DFT results

- bare Co(0001), reaction Mo(CO)6 → Mo(CO)5* + CO* (dissociative adsorption), 0.84 nm² cell: r2SCAN+rVV10 (remark: this method missed its lab check on barriers; no saddle was found) activation barrier relative to the start of the reaction pathway 0.00 eV
- clean AlN(10-10) slab, C atom (in C3H9Si; bonded to 3 H and Si; one of 2 alike) of the adsorbed product of the step SiMe3(NMe2) → SiMe3* + NMe2*, areal coverage of 1.08 per square nanometer: r2SCAN ΔSCF on r2SCAN+rVV10 geometries (remark: not checked against measurements; the product may have lower forms) C 1s CLS (reference: C bonded to 3 H and 1 Si in gaseous TMSDMA) -1.01 eV, initial-state shift ΔE_init(C 1s) relative to C bonded to 3 H and Si in a free Me3SiNMe2 molecule 0.23 eV, final-state contribution to the C 1s core-level shift relative to C bonded to 3 H and Si in gas-phase SiMe3(NMe2) -1.24 eV
- dipolar dissociation (DD) channel e⁻ + IrClBr3 → Br⁻ + [IrClBr2]⁺ + e⁻ (gas phase): CCSD(T)//ωB97X-D3(BJ) (remark: not checked against measurements; a ground state's spin is unsure) Eth (thermochemical, 0 K) 7.76 eV
- Σ33 (118)[1-10] symmetric tilt grain boundary in fcc Al: LAK + Landauer transport (remark: the same calculation in r2SCAN missed its lab check) AR 0.340 fΩ m², mean electron reflection probability 32.7 %, Landauer conductance per unit area 0.9634 ×10¹⁵ S/m²